Computed values

compound  symmetry  theory  result
CrRu6Ga5  Immm  r²SCAN  mean spins by Hirshfeld partitioning (Cr) 2.51 μB
ZrTi2Fe  P4/mmm  r²SCAN  mean spins by Hirshfeld partitioning (Fe) 1.47 μB